Simulation summary

With r²SCAN+rVV10, we obtain for ZnIn₂Te₃S (P1) a highest phonon frequency of 307 cm-1, a highest longitudinal phonon frequency at gamma of 307 cm-1, a mean phonon frequency of 132 cm-1, a Debye temperature of the mean phonon frequency of 253 K, a widest phonon gap of 52 cm-1 and a zero point energy of 24.5 meV/atom.